{"formula": "FeCoPd2Mn2Ni2", "sg": "P2/m", "xc": "HSE06", "remark": "doubtful: it includes the strain energy of another functional's geometry", "mixing energy relative to CoPdMnNi and FePdMnNi in the R-3m structure [meV/atom]": -84.08}
{"formula": "Fe3CoPd4Mn4Ni4", "sg": "P2/m", "xc": "HSE06", "remark": "doubtful: it includes the strain energy of another functional's geometry", "mixing energy relative to CoPdMnNi and FePdMnNi in the R-3m structure [meV/atom]": -120.1}